{"compound": "YGa5Al", "space_group": "#123", "method": "r2SCAN meta-GGA", "E_f [eV atom⁻¹]": -0.3}
{"compound": "AgNiO2", "system": "(001) film, about 7 Å thick (on the ordered crystal's own axes), with Cu for the outermost Ag", "method": "HSEsol", "calculated bandgap [eV]": 0.0}
{"compound": "Ca4Po3Te", "space_group": "#221", "method": "PET-MAD-S 1.6 (machine-learned potential)", "bulk elastic modulus [GPa]": 39}
{"compound": "Pb4CdTe5(100) surface", "space_group": "#12", "system": "3.9 Å film", "method": "HSE06 hybrid DFT", "conduction band minimum below the vacuum level [eV]": 4.3}
{"compound": "tetragonal antiperovskite Li2HOCl", "system": "nanosheet, 2 layers", "method": "SevenNet-l3i5+D3(BJ) (machine-learned potential)", "cleavage energy [J/m²]": 0.9}
{"compound": "TaWSi4", "space_group": "#123", "method": "DFT (PBEsol)", "mean atomic volume [A^3/atom]": 14}
{"compound": "HfTiMoNi", "space_group": "#216", "method": "MACE-MPA-0 (machine-learned potential)", "polycrystalline longitudinal elastic wave velocity v_l [km s⁻¹]": 4.841, "transverse sound velocity v_t of the polycrystalline aggregate [km s⁻¹]": 2.518, "Θ_D (elastic) [K]": 333.8}
{"compound": "YPd2Si", "space_group": "#194", "method": "r2SCAN+D3(BJ)-ATM", "E_f [eV atom⁻¹]": -0.9}
{"compound": "La4AgZn3", "space_group": "#123", "system": "Pd_{Ag} center, 1 in 4", "method": "HSE06 hybrid DFT", "density of states N(E) averaged over approximately E_F ± 0.4 eV [states/eV per atom]": 0.758}
{"compound": "Li2SrSiO4", "space_group": "#121", "system": "Si_{Li}^× center, 32-atom cell", "method": "r2SCAN-L", "total magnetization of the cell [μB]": 1, "maximum local spin moment [μB]": 0.258}
{"compound": "Rb3LaCl6", "space_group": "#12", "method": "HSE06 hybrid DFT", "calculated bandgap [eV]": 6.3}
{"compound": "Al5N3As2", "space_group": "C2", "method": "DFT (PBEsol)", "effective mass of electrons [m₀]": 0.28}
{"compound": "ordered In0.8Ga0.2As0.2Sb0.8", "space_group": "#119", "method": "SevenNet-l3i5 (machine-learned potential)", "remark": "without LO-TO splitting", "highest-frequency Γ mode without LO–TO splitting [cm^-1]": 190}
{"compound": "Cu2V2O7(010) surface", "space_group": "#43", "system": "5.1 Å film", "method": "r2SCAN+D3(BJ)", "remark": "not the ground state", "conduction band minimum below the vacuum level [eV]": 6.6}
{"compound": "CoPt5(101) surface", "space_group": "#123", "system": "10.6 Å film", "method": "DFT (PBEsol)", "surface energy σ [J/m²]": 2.2}
{"compound": "IrZnIn2", "space_group": "#194", "system": "Ir_{In}^× center, 32-atom cell", "method": "AM05", "density of states N(E) averaged over approximately E_F ± 0.4 eV [states/eV per atom]": 0.339}